Calculated properties

At the HSE06-D3(BJ)//r2SCAN+rVV10 level, the etch step (*Ge)(*GeH)GeI2 + HI(g) → (*Ge)GeI3 + *GeH2 (HI breaking the Ge-Ge chain bond; once the site has reacted with 1 HI) on Ge(110), with one H on each top Ge atom (1.36 nm² cell) (remark: not checked against measurements; other bonds change too) shows an energy of the product state with respect to the non-interacting reactants of -1.52 eV.

According to RPBE//rev-vdW-DF2, the decomposition CH3NC(CH2)NCH2* → CH3NC(CH2)N* + CH2* on θ-CuAl2(101) with Al/Cu termination (remark: not checked against measurements) has a Δ_rE for separately adsorbed species of -0.17 eV.

At the r2SCAN+rVV10//rev-vdW-DF2 level, CH2CN_ads → CHCN_ads + H_ads on aluminum-terminated NiAl(100) (remark: not checked against measurements) shows a Δ_rE for separately adsorbed species of 0.19 eV.

According to r2SCAN+rVV10, the reaction Zr-O + H2 → Zr-H + H-O of one molecule with one Zr-O bond in glassy Zr2Al2O7 (at one 2.17 Å bond picked as typical, with the attacked Zr bonded to 7 O, and the leaving O to 1 Al and 2 Zr at angles of 97° and 107° to the bond) (remark: this method missed its lab check on reaction energies; a learned potential made the glass; other bonds change too; the search is unsure in glasses with a metal; the attacked bond doesn't fully break) has an E(product) − E(empty glass) − E(free molecule) of 1.79 eV.

At the rev-vdW-DF2//r2SCAN+rVV10 level, the etch step (*Si)(*SiH)2SiF + H2O2(g) → (*SiH)2SiF(OH) + *Si(OH) (H2O2 breaking the Si-Si back bond) on (110)-oriented silicon in which every top surface atom carries one H atom (1.25 nm² cell) (remark: not checked against measurements) shows an energy of the product state with respect to the non-interacting reactants of -4.53 eV.

At the optB88-vdW//rev-vdW-DF2 level, the elementary step Si2H6* + F* ⟶ SiH3SiH2* + HF* on F-precovered Ru(0001) at 11.8 F per nm² (1.02 nm² cell) (remark: not checked against measurements; it may split as it lands; an adsorbed state may be short-lived) shows a Δ_rE for separately adsorbed species of -1.21 eV.

According to r2SCAN+rVV10//rev-vdW-DF2, the reaction AlClI3* → AlClI2* + I* on Al/Cu-terminated η2-CuAl(001) (axes b < c < a) (remark: this method puts whole depositions too far uphill) has a Δ_rE for separately adsorbed species of -0.20 eV.

At the rev-vdW-DF2//r2SCAN+rVV10 level, the reaction O-H* + O-Sb(OEt)2* → (O)2Sb(OEt)* + EtOH (later ligand exchange; following O-H* + Sb(OEt)3 → O-Sb(OEt)2* + EtOH; the grafted Sb is bonded to one O of the surface) on amorphous SiO2 with 4.1 OH per nm² (1.45 nm² cell) (remark: not checked against measurements; one patch of a glass that a learned potential made) shows an energy change of reaction, final state = separated products of 0.77 eV, a reaction energy to the adsorbed products, before desorption of 0.56 eV and an energy cost of desorbing the gaseous product from the surface of 0.21 eV.

At the r2SCAN+rVV10 level, the reaction O-H* + O-Al(OiPr)2* → (O)2Al(OiPr)* + iPrOH (later ligand exchange; following O-H* + Al(OiPr)3 → O-Al(OiPr)2* + iPrOH; the grafted Al is bonded to one O and two OH of the surface) on hydroxylated α-Al2O3 (0001) with a bridging OH density of 15.3 nm⁻² (1.37 nm² cell) (remark: not checked against measurements) shows an energy of reaction including desorption of the gaseous product of 0.75 eV, a ΔE_rxn,sep at the best site found of 0.69 eV, a reaction energy to the adsorbed products, before desorption of -0.16 eV and a ΔE for desorption of the volatile product of 0.91 eV.

According to RPBE//r2SCAN+rVV10, the reaction H2(g) + CH3* → H* + CH4(g) (exchange with a surface group; the molecule's H atom bonds to the surface group's C atom, and the rest of the molecule stays on the surface) at a surface Ga atom on (110) face of GaP, otherwise bare (a neighbouring P bears H, 1.25 nm² cell) (remark: not checked against measurements) has a reaction energy with reactants and products at infinite separation of -0.24 eV, a reaction energy ΔE_r before product desorption, referenced to the separated reactants of -0.07 eV and a ΔE for desorption of the volatile product of -0.17 eV.

At the r2SCAN+rVV10//rev-vdW-DF2 level, Si3H8* dissociation to SiH3SiH2SiH2* + H* on the (110) face of Si-terminated Mo3Si carrying 3.7 PF3 per nm² (1.35 nm² cell) (remark: not checked against measurements; the layer rearranges into a higher form than its reference, and a lower one may exist) shows a Δ_rE for separately adsorbed species of -0.23 eV.

At the HSE06-D3(BJ)//r2SCAN+rVV10 with a ωB97M-V cluster correction level, the reaction F* + H* → HF(g) (recombinative desorption) at the two atoms of one dimer (Si-F and Ge-H) on otherwise chlorine-terminated Si(001)-2×1 surface (2.36 nm² cell) (remark: not checked against measurements) shows an energy of reaction including desorption of the gaseous product of 2.84 eV, a reaction energy to the adsorbed products, before desorption of 2.42 eV and a ΔE for desorption of the volatile product of 0.43 eV.

According to RPBE//r2SCAN+rVV10, the reaction In (adatom) + As (top layer) → In (top layer) + As (adatom) (an adatom's exchange into the top layer) on clean Si(001)-(2×1) capped with a single atomic layer of As (2.36 nm² cell) (remark: not checked against measurements) has an energy change of the reaction of 0.76 eV.

According to r2SCAN+rVV10//rev-vdW-DF2, the reaction Zr(CH3)Cl3* → ZrCl3* + CH3* on Al-terminated D023-ZrAl3(110) (remark: this method puts whole depositions too far uphill) has a Δ_rE for separately adsorbed species of 0.61 eV.

At the r2SCAN+rVV10//rev-vdW-DF2 level, the reaction Co(acac)3* → Co(acac)2* + acac* on Al/Co-terminated CoAl(110) (acac: acetylacetonate) (remark: this method puts whole depositions too far uphill; the energy of spin polarization is rev-vdW-DF2's; the program warned about an electronic state; the slab's lower magnetic state isn't used) shows a Δ_rE for separately adsorbed species of -2.05 eV.

According to rev-vdW-DF2 on r2SCAN+rVV10 geometries, the reaction Hf-O + HBr → Hf-Br + H-O of one molecule with one Hf-O bond in amorphous HfSiO4 (at one 2.01 Å bond picked for a low transition state, with the attacked Hf bonded to 6 O, and the leaving O to 1 Si and 1 Hf at an angle of 103° to the bond) (remark: the same calculation in r2SCAN+rVV10 missed its lab check on reaction energies; a learned potential made the glass; other bonds change too; the search is unsure in glasses with a metal; the molecule falls apart with no barrier; the attacked bond doesn't fully break) has an E(product) − E(empty glass) − E(free molecule) of -0.61 eV.